Computed values

| Formula | Symmetry | System | measured | Functional | Remark | Result |
|---|---|---|---|---|---|---|
| Sc₂Sr₂O₅ | Cmce, no. 64 | - | - | hybrid DFT (HSE06) | - | calculated smallest direct band-gap energy Eg,dir 4.94 eV; calculated Eg^SOC 4.89 eV; mass density 5.03 g/cm^3; E_hull (compound itself excluded from the hull) 212 meV per atom |
| ZnY₂O₂ | I4/mmm, no. 139 | - | - | DFT (r2SCAN) | - | magnetic moment per atom 0.0 μB per atom |
| Sn₅Pr₃ | Cmcm, no. 63 | - | - | DFT (r2SCAN) | - | volume per atom 28 A^3/atom |
| chalcopyrite BeGeAs₂ | - | - | - | DD-RSH-CAM with spin-orbit coupling | - | offset of the lowest direct gap above the band gap calculated with DD-RSH-CAM 0.37 eV |
| Er₂CTe | R3̄m, no. 166 | - | - | r²SCAN+rVV10 | - | formation enthalpy -1.1 eV atom⁻¹ |
| Cd₂BaO₃ | Imm2, no. 44 | carriers: electrons | - | hybrid DFT (HSE06) | or more | smallest HSE06-calculated vertical energy difference between the electron band and the next band near the CB edge 3 eV |
| LaCu4GeP2 | P4/nmm | anion: P | - | r²SCAN+rVV10 | - | hydrolysis energy (forming PH₃) -1.34 eV per H₂O |
| La3CuSiSe7 | P63 | - | - | r²SCAN+rVV10 | - | calculated bandgap 1.8 eV |
| Al₂GaNi₂ (022̄1) surface | P3̄m1, no. 164 | nonmagnetic calculation | - | DFT (r2SCAN) | - | γ_surf 1.8 J/m2 |
| Ni6O7 | P-1 | - | - | r²SCAN+U | - | bulk modulus 177 GPa |
| Sc₃SeS₂ | Immm, no. 71 | compare: mixture | - | PBEsol against the same mixture relaxed again | - | PBEsol energy relative to the mixture of competing phases 60 meV per atom |
| ordered Hg₀.₄Cd₀.₄Zn₀.₂Te | C2, no. 5 | temperature: 300, mass of: Hg, mass: 112.4 | - | Boltzmann equation in r²SCAN+rVV10, with Hg's mass set to 112.4 | - | relative coherence contribution to the lattice thermal conductivity at 300 K (BTE, r2SCAN, one element's mass changed) 10.40 %; Γ_4ph/Γ_total of heat-carrying phonons at 300 K (r2SCAN, BTE, mass of one element changed) 33.5 %; κ-weighted median phonon MFP at 300 K with mass substitution on one element (Boltzmann transport, r2SCAN meta-GGA) 69.3 nm; a-axis lattice thermal conductivity κ_lat at 300 K with mass substitution on one element (r2SCAN, phonon BTE) 1.27 W/mK; b-direction κph at 300 K from the Peierls–Boltzmann equation at the r²SCAN level, with one element assigned a different atomic mass 1.22 W/mK; c-axis lattice thermal conductivity at 300 K from the Boltzmann transport equation in r2SCAN with the atomic mass of one element altered 1.23 W/mK |
| ordered CuInSe₀.₅S₁.₅ | C2, no. 5 | - | - | DFT (r2SCAN) | - | formation enthalpy -0.6 eV atom⁻¹ |
| CoLaGe | P4/nmm, no. 129 | - | - | Meep, on r²SCAN | - | polarization extinction ratio (PER) of the wire grid at 365 nm 24.8 dB; TM transmittance of the wire-grid polarizer at 365 nm 66 % |
| La₂Sr₂O₅ | Cmce, no. 64 | - | - | PBEsol, with the gap widened to HSE06's | - | ion-clamped dielectric constant (Eg increased to the HSE06 value) 4.0; static permittivity εs (HSE06-corrected band gap) 35.7 |
| Cu2ZnSiTe2Se2 | P1 | temperature: 300 | - | DFT (r2SCAN) | - | largest principal value of the r2SCAN BTE lattice thermal conductivity tensor at 300 K 5.75 W/mK; isotope-pure κph at T = 300 K, averaged over directions (BTE, r2SCAN) 5.52 W/mK; four-phonon (4ph) share of scattering among the phonons responsible for heat transport at 300 K from the Peierls–Boltzmann equation in r2SCAN 11.0 %; phonon mean free path at which the normalized cumulative κL reaches 0.5 (BTE with r2SCAN, T = 300 K) 119.3 nm; κ_lat along the a axis at 300 K from the phonon Boltzmann equation in r2SCAN 5.53 W/mK; lattice contribution to the thermal conductivity along b at 300 K (Boltzmann transport, r2SCAN meta-GGA) 5.32 W/mK |
| FeMnO₃ | Ibca, no. 73 | - | - | r²SCAN+U | - | formation enthalpy -1.8 eV atom⁻¹ |
| langasite-type TaGa₃Ca₃Si₂O₁₄ | - | - | - | hybrid DFT (HSE06) | - | calculated smallest direct band-gap energy Eg,dir 5.98 eV; calculated Eg^SOC 5.87 eV |
| orthorhombic Fe3B | Pnma | - | Fe3B (phase not stated): density = 7.383 g/cm³ (X-ray) | DFT (r2SCAN) | - | mass density 7.47 g/cm^3; E_hull (compound itself excluded from the hull) 21 meV per atom; E_coh per atom 5.20 eV atom⁻¹ |
| Ni₄YGe₂ | Pnma, no. 62 | - | - | DFT (r2SCAN) | - | magnetic moment per atom 0.0 μB per atom |
| AlCu₅Pd₄ (021̄) surface | P1̄, no. 2 | - | - | DFT (r2SCAN) | - | γ_surf 1.6 J/m2 |
| Ta₂Te₂Se | P2₁/m, no. 11 | - | - | DFT (r2SCAN) | - | modulus of rigidity 38 GPa; Young modulus 95 GPa |
| Sc8CoCu2 | C2/m | (11-1) surface | - | DFT (r2SCAN) | - | γ_surf 1.4 J/m2 |
| TlZr₃S | Cmcm, no. 63 | - | - | DFT (r2SCAN) | - | width of the hyperbolic energy window 0.00 eV; chroma in the L*a*b* color space 3; L* 76; CIELAB red–green component 1; CIE 1976 colour parameter b* 2; minimum plasma energy over polarizations 2.35 eV |